Computed values

zincblende GaP, N–O defect pair (N_{P}–O_{P}), q = -1, point group C1 | r2SCAN (remark: the cell may be too small) | mean distance from O to 2 Ga neighbours (for the defect's O, 64-site cell, one k-point): 1.938 Å | mean distance from N to 4 Ga neighbours (for the defect's N, 64-site cell, one k-point): 2.051 Å | net spin moment: 0 μB